Simulation summary

1. titanium difluoride (TiF2) (space group Fm-3m): PBE elastic shear modulus 49 GPa, modulus of elasticity in tension 127 GPa
2. pyrite-type ruthenium diselenide: PBE elastic shear modulus 94 GPa, modulus of elasticity in tension 230 GPa
3. RbBaBi (space group P63/mmc): r2SCAN+rVV10 elastic shear modulus 14.9 GPa, modulus of elasticity in tension 36.7 GPa
4. half-Heusler HfCoBi: r2SCAN elastic shear modulus 73 GPa, modulus of elasticity in tension 187 GPa
5. YAuSn (space group P63mc): r2SCAN elastic shear modulus 47 GPa, modulus of elasticity in tension 120 GPa
6. Sn2ClF7 (space group P-4m2): r2SCAN+rVV10 elastic shear modulus 23 GPa, modulus of elasticity in tension 55 GPa
7. Sr4V3O9 (space group Immm): PBE elastic shear modulus 76 GPa, modulus of elasticity in tension 190 GPa
8. HfMo2N (space group P4/nmm): r2SCAN elastic shear modulus 137 GPa, modulus of elasticity in tension 351 GPa
9. CsCd4As3 (space group P4/mmm): r2SCAN elastic shear modulus 16 GPa, modulus of elasticity in tension 42 GPa
10. 15R-ZnS (space group R3m): r2SCAN elastic shear modulus 35 GPa, modulus of elasticity in tension 92 GPa [observed: ZnS (cubic, F-43m): shear modulus 33 GPa (polycrystal, 293 K, isotropic average from single-crystal data); ZnS (phase not stated): Young's modulus 74.5 GPa]
11. NbMn2As (space group Fm-3m): PBE elastic shear modulus 69 GPa, modulus of elasticity in tension 187 GPa
12. NdFe4Sb12 skutterudite: r2SCAN elastic shear modulus 60 GPa, modulus of elasticity in tension 143 GPa